Computed values

| Formula | Symmetry | Theory | Remark | Energy of mixing from Sc2PBr3 and Sc2PCl3 in the P4/mmm structure [meV/atom] |
|---|---|---|---|---|
| Sc2PBr2Cl | Pmmm | PBE+rVV10L | doubtful: it includes the strain energy of another functional's geometry | 20.95 |